Simulation summary

Crystal; Symmetry; System; observed; Method; Remark; Formation enthalpy [eV/atom]
C10H12N2; P-1; -; -; optB86b-vdW; doubtful: it includes the strain energy of another functional's geometry; -0.1
YGaSiGe; P4/mmm; -; -; LDA; doubtful: it includes the strain energy of another functional's geometry; -0.5
Sr2CaNAs; No. 74; -; -; HSE06; doubtful: it includes the strain energy of another functional's geometry; -1.0
vanadium(II) oxide; No. 166; starting from the C2/m structure; VO (face-centred cubic, NaCl type, Fm-3m): formation enthalpy = -432 kJ/mol, or -2.24 eV/atom (298 K); PBEsol; -; -1.8
ZnAl4Sb4Te; No. 160; -; -; vdW-DF2; doubtful: it includes the strain energy of another functional's geometry; -0.3
HfWV2Si4; No. 25; -; -; PBEsol; -; -0.3
Ba2SrMgTe4; No. 10; -; -; PET-OMat-S (machine-learned potential); -; -1.5
Ti2MoGa2; No. 127; -; -; optB88-vdW; doubtful: it includes the strain energy of another functional's geometry; -0.3